Computed values

crystal, space group, case, theory, remark, result
tetragonal HfNbC2, P4/mmm, -0.8% (100) biaxial strain, PET-MAD-S 1.6 (machine-learned potential), -, strain energy 2.599 meV/atom; avg. in-plane stress (+ = tension) -4.508 GPa
Co4HfZrSi4, Cmmm, "+3% uniaxial strain along [010], other dimensions held", MACE-MPA-0 (machine-learned potential), -, strain energy 10.11 meV/atom; uniaxial stress σ (positive in tension) 7.743 GPa
In, I4/mmm, +3.6% biaxial strain in the (001) plane, DFT-PBE, doubtful, strain energy 8.495 meV/atom
Mo2Ru3, R-3m, -1% biaxial strain in the (10-10) plane, SevenNet-0 (machine-learned potential), -, strain energy -0.011 meV/atom; avg. in-plane stress (+ = tension) -1.698 GPa